{"formula": "cinnabar (HgS)", "sg": "P3221", "xc": "Boltzmann transport with scattering in proportion to the density of states (r2SCAN's bands fitted to HSE06's, with spin-orbit coupling)", "Seebeck coefficient with 10²¹ holes per cm³ at 600 K, with scattering in proportion to the density of states [μV/K]": 102}